Calculated properties

Pb3O4 (red lead) (space group Pbam), -0.5% uniaxial strain along [100]; HSEsol+SOC; effective mass of electrons 0.45 m_0
4H-SiC (space group P63mc); GGA-PBEsol; effective mass of electrons 0.35 m_0; vs experimental value: electron mass = 0.4 m_e (4H, per valley with 3 valleys, used for Richardson constant on (0001))
Ca2TeF2 (space group P-3m1), -1.5% biaxial strain in the (11-20) plane; r2SCAN+SOC; effective mass of electrons 0.56 m_0
Li2AlGaTe4 (lithium aluminum gallium telluride) (space group Pc); GGA-PBEsol (remark: doubtful); effective mass of electrons 0.48 m_0
K4WO5 (potassium tungsten oxide) (space group I4), -1% biaxial strain in the (110) plane; HSE06; effective mass of electrons 0.71 m_0
PbBeZn2S4 (lead beryllium zinc sulfide) (space group P3m1), on the lattice of PbBeZn2Se4; LDA; effective mass of electrons 1.04 m_0
HgPb4S3Se2 (space group I4/mmm); TASK; effective mass of electrons 0.21 m_0
RbSeO2F (space group P21/m); HSE06 (remark: doubtful); effective mass of electrons 1.15 m_0
Sc4HgAs4Se (space group R3m); r²SCAN; effective mass of electrons 3.10 m_0
SnWO5 (space group C2), +2% uniaxial strain along [010]; optPBE-vdW; effective mass of electrons 1.32 m_0
Rb2ZnSnTe4 (rubidium zinc tin telluride) (space group I-42m), -0.5% uniaxial strain along [001]; r²SCAN; effective mass of electrons 0.36 m_0
Se2S (space group P1), -1.2% biaxial strain in the (001) plane; r2SCAN+D3(BJ); effective mass of electrons 0.37 m_0